First-principles data

With r2SCAN+rVV10, we obtain for the reaction GeH4(g) → GeH3* + H* (dissociative adsorption) at the two atoms of one dimer (bare Si and bare Si) on clean Si₀.₇₅Ge₀.₂₅(001)-(2×1) strained to Si (−1.0%) (2.36 nm² cell) (remark: one random arrangement of the alloy) a zero-point energy correction to the activation energy from the adsorbed state of -0.03 eV, a change in the transition-state energy on including ZPE, versus separated reactants of 0.00 eV, a ZPE shift of the initial-state adsorption energy (before reaction) of 0.03 eV and a difference in zero-point energy between the product and the separated reactants (product minus reactants) of 0.06 eV.